{"compound": "initially bare amorphous InGaZnO4 surface after substitution of 2 F for each of 0.9 O atoms per nm²", "system": "reaction O(surface) + F2(g) → 2 F(surface) + 1/2 O2(g), 1.16 nm² cell", "method": "rev-vdW-DF2//r2SCAN+rVV10", "remark": "not checked against measurements; one patch of a glass that a learned potential made", "average reaction energy from zero to this coverage [eV]": -4.74}
{"compound": "O-adsorbed Cu(100) (θ = 7.9 O/nm², initially adsorbate-free surface)", "system": "reaction H2O(g) → O(surface) + H2(g), 1.01 nm² cell", "method": "RPBE//r2SCAN+rVV10", "remark": "r2SCAN+rVV10 missed its lab check", "average reaction energy from zero to this coverage [eV]": 1.06}
{"compound": "rearranged form of bare C54-TiSi2(001), after adsorbing 11.5 Cl per nm²", "system": "reaction 1/2 Cl2(g) → Cl(surface), 1.57 nm² cell", "method": "RPBE//r2SCAN+rVV10", "remark": "not checked against measurements; a rebuilt layer, which a real surface needn't reach", "average reaction energy from zero to this coverage [eV]": -1.72, "interval-averaged reaction energy (coverage from 7.7/nm² to the current coverage) [eV]": -1.38}
{"compound": "H-adsorbed Al(100) (θ = 12.6 H/nm², initially adsorbate-free surface)", "system": "reaction H(g) → H(surface), 1.27 nm² cell", "method": "rev-vdW-DF2//r2SCAN+rVV10", "remark": "r2SCAN+rVV10 missed its lab check", "average reaction energy from zero to this coverage [eV]": -2.42}
{"compound": "Si0.5Ge0.5(100)-(2×1), one H on each dimer atom, with 0.8 H nm⁻² subsequently substituted by I", "system": "reaction H(surface) + HI(g) → I(surface) + H2(g), 1.23 nm² cell", "method": "rev-vdW-DF2//r2SCAN+rVV10", "remark": "r2SCAN+rVV10 missed its lab check on metals; one random arrangement of the alloy", "average reaction energy from zero to this coverage [eV]": -1.03}
{"compound": "fluorinated α-Al2O3(0001) surface bearing 15.3 bridging F/nm², after 4.4 O/nm² were each substituted by 2 F", "system": "reaction O(surface) + F2(g) → 2 F(surface) + 1/2 O2(g), 1.37 nm² cell", "method": "RPBE//r2SCAN+rVV10", "remark": "not checked against measurements; a rebuilt layer, which a real surface needn't reach", "average reaction energy from zero to this coverage [eV]": -3.69}
{"compound": "restructured bare (001) surface of monoclinic HfO2 following uptake of 8.5 HF per nm²", "system": "reaction HF(g) → HF(surface, split or whole), 1.05 nm² cell", "method": "RPBE//r2SCAN+rVV10", "remark": "not checked against measurements; a rebuilt layer, which a real surface needn't reach", "average reaction energy from zero to this coverage [eV]": -1.18, "interval-averaged reaction energy (coverage from 5.7/nm² to the current coverage) [eV]": -0.72}
{"compound": "initially bare Rh(111), after adsorbing 12.1 H per nm²", "system": "reaction 1/2 H2(g) → H(surface), 0.75 nm² cell", "method": "RPBE//r2SCAN+rVV10", "remark": "r2SCAN+rVV10 missed its lab check; its electronic state is in doubt; r2SCAN+rVV10's magnetism here may be an artefact", "average reaction energy from zero to this coverage [eV]": -0.33, "interval-averaged reaction energy (coverage from 8.0/nm² to the current coverage) [eV]": -0.30}
{"compound": "(0001) surface of AlN, three quarters of its topmost aluminum atoms capped by NH2 and the remainder by NH3, after exchanging 1.0 NH2 per square nanometer for chlorine", "system": "reaction NH2(surface) + HCl(g) → Cl(surface) + NH3(g), 1.00 nm² cell", "method": "r2SCAN+rVV10", "remark": "not checked against measurements; the polar slab has an unscreened field", "average reaction energy from zero to this coverage [eV]": -1.14}
{"compound": "β-Si3N4(0001) with 6.0 OH and 6.0 NH per nm², after replacing 2.0 OH per nm² by F", "system": "reaction OH(surface) + HF(g) → F(surface) + H2O(g), 1.50 nm² cell", "method": "RPBE//r2SCAN+rVV10", "remark": "not checked against measurements; the starting surface has a lower form", "average reaction energy from zero to this coverage [eV]": -0.48, "interval-averaged reaction energy (coverage from 0.7/nm² to the current coverage) [eV]": -0.50}
{"compound": "initially clean, siloxane-capped alpha-quartz SiO2(0001) after adsorption of 3.5 × 10¹⁴ HCl molecules/cm²", "system": "reaction HCl(g) → HCl(surface, split or whole), 1.44 nm² cell", "method": "HSE06//r2SCAN+rVV10", "remark": "not checked against measurements; a rebuilt layer, which a real surface needn't reach", "average reaction energy from zero to this coverage [eV]": -0.52, "interval-averaged reaction energy (coverage from 2.8/nm² to the current coverage) [eV]": -0.40}
{"compound": "clean (110) surface of rutile-phase SnO2 following HCl adsorption to a coverage of 4.7 molecules/nm²", "system": "reaction HCl(g) → HCl(surface, split or whole), 1.29 nm² cell", "method": "r2SCAN+rVV10", "remark": "not checked against measurements; sensitive to the slab's thickness", "average reaction energy from zero to this coverage [eV]": -2.15, "interval-averaged reaction energy (coverage from 3.1/nm² to the current coverage) [eV]": -1.76}